DFT results

At the r2SCAN level, He hopping between interstitial positions in ScAl [Pm-3m, cubic] (He surrounded by 1 Sc and 1 Al at the rate-determining saddle point for three-dimensional diffusion) shows a vibrational quantum of He for the lower of two modes orthogonal to the reaction coordinate (rigid host) of 50 meV and a vibrational quantum of He for the higher of two modes orthogonal to the reaction coordinate (rigid host) of 116 meV.

At the r2SCAN level, He trapped at a vacancy of Co in CoSi2 [Fm-3m] (He next to 8 Si and 5 Co) shows a ħω_min of the three He normal modes (frozen host) of 80 meV, an intermediate ħω of the three localized He modes in a rigid host lattice of 90 meV and a ħω_max of the three He modes (fixed host) of 90 meV.